DFT results

1. WS2 (P-6m2), +0.75% biaxial strain in the (0001) plane: HSE06+D3 (remark: doubtful) effective mass of electrons 0.39 m₀
2. MgNiGe₂ (Cmcm): r²SCAN+rVV10 heat of formation -0.16 eV atom⁻¹
3. ScZr₂Rh₄Zn (R3̄m), (112̄0) in-plane biaxial strain of -3%: PET-MAD-S 1.6 (machine-learned potential) E(ε) − E(0) 23.25 meV/atom, direction-averaged in-plane stress σ_ip (positive for tension) -8.193 GPa
4. Eu₂STe (P4/mmm): LDA magnetic moment per atom 3.46 μB per atom
5. YPd₂Zn (Pmma): SevenNet-0 (machine-learned potential) average volume per atom 19.1 Å³ per atom
6. KUF₆ (R3̄): HISS (remark: doubtful) lowest zone-centre optic mode frequency (negative when imaginary) 50.58 cm⁻¹
7. half-Heusler TiPdGe: SevenNet-0 (machine-learned potential) G_H 12.64 GPa, E_Hill 36.67 GPa, ΔE relative to Pnma 92.02 meV/atom, Poisson's ratio ν_H in the Hill approximation 0.450, polycrystalline longitudinal elastic wave velocity v_l 4.437 km/s, transverse acoustic velocity v_T in polycrystalline form 1.333 km/s
8. CdZn₄O₅ (I4/mmm): HSE06 calculated E_g 1.42 eV
9. SrNiRuGe2 (I-4m2), +0.8% biaxial strain in the (100) plane: PBEsol average volume per atom 18.2 Å³ per atom
10. CsAgCdTe2 (I-4m2): r2SCAN effective mass of electrons 0.19 m₀
11. Cd₃Be₂S₃Te₂ (I4̄m2): PET-OMAD-S (machine-learned potential) single-crystal elastic constant C44 30.58 GPa, Poisson's ratio ν_H in the Hill approximation 0.327, polycrystalline longitudinal elastic wave velocity v_l 4.272 km/s, transverse acoustic velocity v_T in polycrystalline form 2.167 km/s, Θ_D (elastic) 252.6 K
12. Ga₃Te₂Se₂ (C2/m): HSE06 average volume per atom 24.1 Å³ per atom
13. Sn₆GeSi₅ (P3m1): r2SCAN lattice parameter a 4.236 angstrom, cell parameter along the c axis 21.14 angstrom, density 4.678 g/cm^3, average nearest-neighbour interatomic distance 2.542 angstrom
14. Zn₂GaAl (C2/m), (001) in-plane biaxial strain of +2.4%: r2SCAN longest Al–X distance (X = first-shell neighbor) 2.882 angstrom, strain along the (001) plane normal -3.462 %
15. Cd₅Mg₂Te₇ (R3m), under uniaxial strain of -2.4% in the [0001] direction: AM05 calculated E_g 0.95 eV
16. Nb₂WMoSe₈ (Pmm2), under uniaxial strain of +0.75% in the [100] direction: GFN1-xTB (tight binding) (remark: doubtful: it relaxed to a cell whose proportions differ from the given one's by over 8%) N(E) within ~0.4 eV of E_F 0.571 states/eV per atom, E(ε) − E(0) 0.401 meV/atom, uniaxial stress (tension positive) 0.784 GPa
17. YLuCl₂Br₄ (C2), (001) in-plane biaxial strain of -0.75%: HSE06+D3 average volume per atom 34.5 Å³ per atom
18. As₂SO₂ (C2): LMBJ harmonic mean of the directional hole effective masses 1.384 m₀
19. K3AsP2 (C2/c): HSE06 (remark: doubtful) harmonic mean of the directional hole effective masses 2.278 m₀
20. CdSnSTe (Cm), at 3 GPa: PBEsol lattice parameter a 13.97 angstrom, length of lattice vector b 8.187 angstrom, cell parameter along the c axis 8.105 angstrom, density 6.790 g/cm^3, average nearest-neighbour interatomic distance 2.794 angstrom, min. S–1NN distance 2.676 angstrom
21. Nb₂Rh (Fmmm): rev-vdW-DF2 B_0 206 GPa
22. Na₃Mn₂BiO₆ (C2), (001) in-plane biaxial strain of +1.5%: PBEsol+DMFT largest persistent d-electron local moment in the paramagnet 3.918 μB, largest instantaneous d-shell magnetic moment 3.990 μB
23. ZrCu₃S₄ (P4̄3m): PET-OMat-S (machine-learned potential) heat of formation -0.61 eV atom⁻¹
24. VMn₂Al₅ (I4/mmm): PBEsol average volume per atom 13.6 Å³ per atom